First-principles data

Task: estimate the r2SCAN meta-GGA result for orthorhombic Ba3 Ga1 Ge3 (Imm2).
Answer: phonon energy below which half of the resistivity at 77 K lies 7.5 meV

Q: What does r2SCAN meta-GGA give for TlV5S8 (Cm)?
A: The net moment is 0.14 μB/atom.

Task: estimate the r2SCAN+rVV10 result for rhombohedral Ba3 Na1 S6 Ta1 (R-3c) (remark: without LO-TO splitting).
Answer: top optical phonon 374 cm-1

Task: estimate the r2SCAN meta-GGA result for Cu3SbS4 (Pmn21).
Answer: vibrational free energy (50 K) 34 meV/atom, vibrational free energy (100 K) 30 meV/atom, vibrational free energy (200 K) 11 meV/atom, vibrational free energy (298 K) -18 meV/atom, vibrational free energy (600 K) -150 meV/atom and vibrational free energy (1000 K) -384 meV/atom

Task: estimate the r2SCAN meta-GGA result for the C 1s core level of trigonal C1 Nb2 (P-3m1) (reference: graphite, in space group 194).
Answer: binding energy from the Fermi level 282.53 eV, binding energy shift -1.87 eV, initial state part of the shift -0.72 eV and screening part of the shift -1.15 eV

Q: What does r2SCAN meta-GGA give for bazirite (BaZrSi3O9) (remark: signs depend on the cell's orientation)?
A: The electrons' part of the Pockels coefficient (r22) is -0.25 pm/V.

Q: What does r2SCAN+rVV10 give for defect chalcopyrite HgIn2Te4 (I-4)?
A: The vibrational free energy (50 K) is 16 meV/atom, the vibrational free energy (100 K) is 7 meV/atom, the vibrational free energy (200 K) is -25 meV/atom, the vibrational free energy (298 K) is -70 meV/atom, the vibrational free energy (600 K) is -250 meV/atom and the vibrational free energy (1000 K) is -549 meV/atom.

Task: estimate the r2SCAN+SOC result for conduction electrons in tetragonal Al1 Ge1 Sm1 (I41md) (remark: The undoped crystal's own electrons and holes change the coefficient by 10 μV/K or more up to 10²⁰ per cm³ at 300 K, up to 10²⁰ at 600 K and up to 10²¹ at 900 K, and the second set's often at heavier doping and lower temperature too. Those values, of which some even have their sign reversed, hang on the overlap, and on giving electrons and holes the same relaxation time. r2SCAN can close a real gap. In the DFT code and without spin-orbit coupling, HSE06 gives these bands no gap).
Answer: Seebeck coefficient at 300 K (doping 1e+18 per cm³) -4 μV/K, Seebeck coefficient at 300 K (doping 1e+19 per cm³) -9 μV/K, Seebeck coefficient at 300 K (doping 1e+20 per cm³) -47 μV/K and Seebeck coefficient at 300 K (doping 1e+21 per cm³) -57 μV/K